DFT results

## cubic Mo [#229], (100) cleavage through a layer of interstitial C, 2.52 C atoms/nm² (1 per 4 primitive surface cells), charge-neutral supercell, cleaved between atomic layers 1.58 Å apart
r²SCAN results
remark: not checked against measurements; r2SCAN probably overstates the clean faces' magnetism
segregation energy per C atom from the bulk to the relaxed fracture surface (negative for an embrittler): -2.54 eV
change in relaxed work of separation ΔW_sep/W_sep,0 relative to the pure crystal: -15.0 %
ideal work of separation to form two relaxed surfaces: 5.78 J/m²